Calculated properties

According to r2SCAN ΔSCF, an O atom (neighbours Ga at 1.85 Å (which has 4 O), Ga at 1.85 Å (4 O), In at 2.31 Å (5 O); 2.44 Å from the defect) at an O vacancy (charge 0; the missing O was bonded to 2 In and 2 Ga; nearest metals In at 1.9 Å, Ga at 2.1 Å, Ga at 2.2 Å, In at 2.4 Å and Zn at 2.9 Å) in amorphous In-Ga-Zn-O (In:Ga:Zn = 2:1:2) (remark: not checked against measurements; a learned potential made the glass; it may ionize in a larger cell) has a core-level O 1s binding-energy shift (relative to its element's mean in the defect-free film) of 0.24 eV.